Simulation summary

diamond cubic silicon in Fd-3m, cubic, carbon interstitial, charge +1, C2v symmetry, local vibrational mode: the highest of 2, mainly a stretch of Si-C by RPBE at r2SCAN's lattice => vibrational wavenumber in the harmonic approximation using a cell with 64 sites 845 1/cm